MgBe$_{2}$Se$_{2}$S (Cc) by PBEsol → longitudinal sound speed in the polycrystalline material 5.824 km s⁻¹, polycrystalline shear wave velocity 3.169 km s⁻¹, θ$_{D}$ from elastic constants 397.3 K
Sn$_{2}$Si$_{3}$Ge$_{3}$ (Pm) by PET-OMat-S (machine-learned potential) → longitudinal sound speed in the polycrystalline material 4.957 km s⁻¹, polycrystalline shear wave velocity 2.948 km s⁻¹, θ$_{D}$ from elastic constants 331.3 K